Computed values

## HfZr2MoC4 (R3m), (11-20) surface, 4.8 Å film
BLYP results
electron work function: 3.01 eV

## GeO8SiSr4 (Pc)
HSE06 results
average volume per atom: 14.6 Å^3/atom

## chalcopyrite As2GeZn, rhenium-for-zinc substitution, sublattice concentration 1/8
PET-OMat-S (machine-learned potential) results
substitution energy: 2.66 eV

## Cs3H4Pd2Rb (Amm2)
PBEsol results
formation enthalpy: -0.24 eV atom⁻¹